DFT results

cobalt disilicide (CoSi₂) (space group Fm3̄m, #225), single additional Zn atom, on a Co site, having kicked out the Co atom; GGA-PBEsol (remark: not checked against measurements); relative formation energy of Zn (most stable site = 0) under extreme Co-rich conditions, at which a native defect forms at no energy cost: 0.37 eV; relative formation energy of Zn (most stable site = 0) under extreme Si-rich conditions, at which a native defect forms at no energy cost: 0.96 eV; formation energy above that of the most favorable Zn site, for chemical potentials at the middle of their allowed range: 0.53 eV